- Hf2RuAl3 (P63/mmc): HSE06 hybrid DFT C33 303.0 GPa, C44 118.4 GPa, Poisson's ratio (Hill) 0.254, speed of sound (longitudinal, polycrystalline) 5.570 km s⁻¹, polycrystalline transverse sound velocity 3.200 km s⁻¹, Debye temperature from elastic constants 414.0 K
- sodium cadmium tin chloride Na₂CdSnCl₆ (No. 146): DFT (PBEsol) C33 38.60 GPa, C44 11.78 GPa, Poisson's ratio (Hill) 0.357, speed of sound (longitudinal, polycrystalline) 3.639 km s⁻¹, polycrystalline transverse sound velocity 1.718 km s⁻¹, Debye temperature from elastic constants 194.9 K